First-principles data

Within GGA-PBE, Na2HCl (P4/mmm) (remark: doubtful: the cell and its end members may not have kept one structure) is found to have an energy of mixing from NaCl and NaH in the Fm-3m structure of 69.34 meV/atom.